HfTiTe₄ (space group C2/m, no. 12) was studied in BEEF-vdW, where its enthalpy of formation equals -0.73 eV atom⁻¹.
Al₅AsSb₄ (space group I4̄, no. 82) was studied in GW (G0W0@r²SCAN), where its calculated Eg equals 1.95 eV.
Within r2SCAN meta-GGA, Be₂Zn₂STe₃ (space group Pmm2, no. 25) is found to have an onset of the high-absorption region (α ≥ 10/μm) of 3.266 eV, a reflectance R at λ = 589 nm of 23.79 %, an index of refraction n for 589 nm light of 2.904, an extinction coefficient at 589 nm of 0.009, an index of refraction n for 193 nm light of 2.050 and an extinction coefficient at 193 nm of 2.630.
Within MACE-MPA-0 (machine-learned potential), Co2AuAl4 (space group Imm2) (remark: doubtful: it relaxed to a cell whose proportions differ from the given one's by over 8%) is found to have an enthalpy of formation of -0.27 eV atom⁻¹.